Computed values

crystal & system & functional & remark & result \\
\hline
amorphous In-Ga-Zn oxide (In:Ga:Zn = 2:3:1) & O atom (bonded to 3 Ga at 1.87 to 1.92 Å), defect-free, quenched sample 8 & DFT-r2SCAN & such values missed their lab check; a learned potential made the glass & ¹⁷O QCC (C_Q) 5.54 MHz; quadrupole asymmetry parameter η 0.52 \\
amorphous indium gallium zinc oxide with an atomic ratio of In:Ga:Zn = 1:4:1 & O atom (bonded to 1 In and 2 Ga; 3.69 Å from the defect) at interstitial H (charge -1; as H on metal; nearest metals Ga at 1.8 Å, In at 1.9 Å, Ga at 2.2 Å, Ga at 3.2 Å and Ga at 3.3 Å) & LAK on r²SCAN geometries & such values missed their lab check; a learned potential made the glass; usually not the lowest form at this charge; includes a lasting rearrangement of the glass & ¹⁷O QCC (C_Q) 3.63 MHz \\
amorphous In-Zn-O with In:Zn = 2:1 & O atom (bonded to 2 In and 2 Zn; to 2 In and 3 Zn without the defect; 3.76 Å from the defect) at interstitial H (charge -1; as H on metal; nearest metals In at 1.8 Å, In at 2.0 Å, Zn at 2.9 Å, Zn at 3.1 Å and In at 3.4 Å) & HSE06 on r²SCAN geometries & such values missed their lab check; a learned potential made the glass; usually not the lowest form at this charge & ¹⁷O QCC (C_Q) 1.62 MHz \\
amorphous In-Zn-O with In:Zn = 5:1 & O atom (of a hydroxyl; neighbours Zn at 2.04 Å (which has 5 O), In at 2.23 Å (5 O), In at 2.36 Å (6 O); H at 0.992 Å; 0.99 Å from the defect) at interstitial H (charge +1; as a hydroxyl; nearest metals Zn at 2.4 Å, In at 2.6 Å, Zn at 2.7 Å, In at 2.7 Å and In at 2.8 Å) & HSE06 on r²SCAN geometries & such values missed their lab check; a learned potential made the glass & ¹⁷O QCC (C_Q) -4.38 MHz; quadrupole asymmetry parameter η 0.71 \\
amorphous In-Ga-Zn oxide (In:Ga:Zn = 5:1:3) & O atom (bonded to 1 In, 1 Ga and 2 Zn; 3.64 Å from the defect) at an O vacancy holding one H (charge +1; as H on metal; the missing O was bonded to 3 In and 1 Zn; nearest metals Zn at 1.9 Å, In at 2.1 Å, In at 2.2 Å, In at 2.8 Å and Zn at 3.0 Å) & HSE06 on r²SCAN geometries & such values missed their lab check; a learned potential made the glass & ¹⁷O QCC (C_Q) 2.33 MHz \\
amorphous indium gallium zinc oxide with an atomic ratio of In:Ga:Zn = 1:1:4 & O atom (bonded to 1 In and 3 Zn at 1.94 to 2.16 Å), pristine structure from quench run 5 & DFT-r2SCAN & such values missed their lab check; a learned potential made the glass & ¹⁷O QCC (C_Q) 1.42 MHz; quadrupole asymmetry parameter η 0.84 \\
amorphous In-Zn oxide (In:Zn = 1:1) & O atom (bonded to 3 In and 1 Zn; 2.58 Å from the defect) at an O vacancy with one H 2.2 Å away (charge -1; as H on metal; the missing O was bonded to 2 In and 1 Zn; the metals nearest to the vacant site are In at 1.6 Å, In at 1.8 Å, Zn at 2.3 Å, In at 3.2 Å and In at 3.3 Å) & LAK on r²SCAN geometries & such values missed their lab check; a learned potential made the glass; the structure isn't a minimum in HSE06; it may ionize in a larger cell; metals trap two of the electrons, and in HSE06 such forms are almost never as stable as charge +1 & ¹⁷O QCC (C_Q) -1.24 MHz \\
amorphous In-Ga-O with In:Ga = 3:1 & O atom (bonded to 2 In and 1 Ga; 3.39 Å from the defect) at interstitial H (charge -1; as a hydroxyl; nearest metals In at 2.6 Å, In at 2.6 Å, In at 3.0 Å, In at 3.0 Å and Ga at 3.2 Å) & LAK on r²SCAN geometries & such values missed their lab check; a learned potential made the glass; it may ionize in a larger cell; metals trap two of the electrons, and in HSE06 such forms are almost never as stable as charge +1; includes a lasting rearrangement of the glass & ¹⁷O QCC (C_Q) 5.31 MHz \\
amorphous Ga-Zn oxide (Ga:Zn = 2:1) & O atom (bonded to 3 Ga; to 2 Ga and 1 Zn without the defect; 1.76 Å from the defect) at an O vacancy (charge +2; the missing O was bonded to 3 Ga; nearest metals Ga at 1.9 Å, Ga at 1.9 Å, Ga at 2.1 Å, Ga at 3.2 Å and Zn at 3.5 Å) & HSE06 on r²SCAN geometries & such values missed their lab check; a learned potential made the glass; includes a lasting rearrangement of the glass & ¹⁷O QCC (C_Q) 5.56 MHz \\
amorphous In-Ga-Zn oxide (In:Ga:Zn = 3:2:1) & O atom (bonded to 2 In and 1 Ga; 3.15 Å from the defect) at interstitial H (charge -1; as a hydroxyl; nearest metals Ga at 2.5 Å, Ga at 2.6 Å, Ga at 2.6 Å, In at 2.8 Å and In at 2.8 Å) & DFT-r2SCAN & such values missed their lab check; a learned potential made the glass; it may ionize in a larger cell; metals trap two of the electrons, and in HSE06 such forms are almost never as stable as charge +1; includes a lasting rearrangement of the glass & ¹⁷O QCC (C_Q) 5.03 MHz; quadrupole asymmetry parameter η 0.22 \\
amorphous Ga-Zn-O with Ga:Zn = 1:1 & O atom (bonded to 1 Ga and 2 Zn; 3.72 Å from the defect) at an O vacancy (charge +2; the missing O was bonded to 2 Ga and 1 Zn; nearest metals Zn at 2.1 Å, Ga at 2.1 Å, Ga at 2.5 Å, Ga at 3.1 Å and Ga at 3.7 Å) & HSE06 on r²SCAN geometries & such values missed their lab check; a learned potential made the glass; includes a lasting rearrangement of the glass & ¹⁷O QCC (C_Q) 5.35 MHz \\
amorphous Ga-Zn oxide (Ga:Zn = 1:2) & O atom (bonded to 2 Ga and 1 Zn; 2.61 Å from the defect) at an O vacancy (charge 0; the missing O was bonded to 2 Ga and 2 Zn; nearest metals Ga at 1.5 Å, Zn at 1.5 Å, Ga at 1.9 Å, Zn at 2.9 Å and Ga at 3.5 Å) & LAK on r²SCAN geometries & such values missed their lab check; a learned potential made the glass & ¹⁷O QCC (C_Q) 5.43 MHz \\